AlMo$_{2}$Ti (F$\bar{4}$3m) was studied in r²SCAN-L (remark: doubtful: it includes the strain energy of another functional's geometry), where its ΔE$_{f}$ equals -0.22 eV/atom.

RbHS (Cmcm) was studied in DFT-HSE06, where its ΔE$_{f}$ equals -0.84 eV/atom. Experiment gives RbHS (R-3m) a formation enthalpy of -62.4 kcal/mol (298 K).

Within PET-OMat-S (machine-learned potential), Sn$_{2}$SrTe$_{3}$ (P$\bar{3}$m1) is found to have a bulk elastic modulus of 36 GPa.

Within DFT-HSE06, a selenium substitutional on tellurium (SeTe) (12-fold site) in keithconnite (Pd$_{20}$Te$_{7}$) (1 in every 14 substituted) (remark: doubtful: it includes the strain energy of another functional's geometry) is found to have a substitution energy of 1.04 eV.